First-principles data

HSE06 gives CuZr4 in I4/mmm (on the lattice of Zr4Ag) an electronic DOS in a window of about ±0.2 eV centered on the Fermi energy of 0.863 states/eV per atom.
PBEsol predicts that ordered W0.5Mo0.5O2 in Cmmm (-2.25% uniaxial strain along [001]) has an electronic DOS in a window of about ±0.2 eV centered on the Fermi energy of 0.256 states/eV per atom, an isotropically averaged Drude plasma energy of 4.061 eV, an orientation-averaged ρλ product of 16.80 10⁻¹⁶ Ω m² and a uniaxial stress σ (positive in tension) of -10.46 GPa.
HSE06 predicts that W6SiAs in Pm-3 has an E_form of 0.18 eV atom⁻¹.
r2SCAN predicts that Cu4AuCa in F-43m has a room-temperature resistivity of 12.4 μΩ-cm.
HSE06 gives GaGeIO6 in P312 a calculated E_gap of 2.43 eV.
HSEsol predicts that Zn2HgCd3Te3Se3 in Cm has a hole effective mass (harmonic mean over directions) of 0.210 m_0 and a mixing energy relative to Cd3HgZn2Te6 and Cd3HgZn2Se6 in the Cm structure of 12.87 meV/atom.
PBEsol predicts that SnZrBa2O6 in Fm-3m (at 4.5 GPa) has a static relative permittivity of 25.6.
SevenNet-0 (machine-learned potential) predicts that Al6PtNiRh4 in I4/mmm has a K0 of 188 GPa.
optPBE-vdW gives Cu2NiAg in Pmm2 a calculated E_gap of 0.00 eV.
DD-r²SCANH predicts that Mg2AgInTe4 in I-42m has a calculated E_gap of 2.40 eV.
r²SCAN+rVV10 gives W2ZrS5Se in Cm (at 1.5 GPa) a unit-cell parameter a of 13.25 Å, a cell length b of 3.323 Å, a c-axis length of 8.451 Å, a ρ of 6.590 g/cm³, a mean nearest-neighbour distance of 2.450 Å and a shortest bond length from Zr to its first coordination sphere of 2.459 Å.
HSE06 gives Rh2Ni4AlGe5 in I4/mmm a volume per atom of 12.8 Å^3/atom.